Task: estimate the r2SCAN+rVV10 result for an α-In2Se3-type monolayer of Ga2S2Se (S-Ga-Se-Ga-S from the bottom) (uniform polarization reversal at fixed lattice, starting with the fourfold metal below and sixfold above, s is the path length over all atoms) (remark: not checked against measurements).
Answer: electric potential of the vacuum above relative to the vacuum below at s = 0.31 Å -1.42 V, electric potential of the vacuum above relative to the vacuum below at s = 0.54 Å -1.34 V, electric potential of the vacuum above relative to the vacuum below at s = 0.82 Å -1.18 V, electric potential of the vacuum above relative to the vacuum below at s = 1.1 Å -0.94 V, electric potential of the vacuum above relative to the vacuum below at s = 1.4 Å -0.65 V and electric potential of the vacuum above relative to the vacuum below at s = 1.61 Å -0.45 V